Formula  System  Method  Remark  Ground-state Bader charge of Al [e]  Bader charge on core-ionised Al, counting the hole's positive charge [e]  Range of initial-state Al 2p3/2 core-level shifts among like atoms (max − min) [eV]
bare AlN(10-10)  surface Al atom (bonded to 3 N, and to F of the adsorbate; 0.2 Å below the adsorbate-free surface's top heavy atom; one of 2 alike) beside intact adsorbed hexafluoroacetylacetone (enol), coverage 1.08 per nm²  r²SCAN on r²SCAN+rVV10 geometries  at best metastable, as a reacted form is lower  2.40  2.69  0.06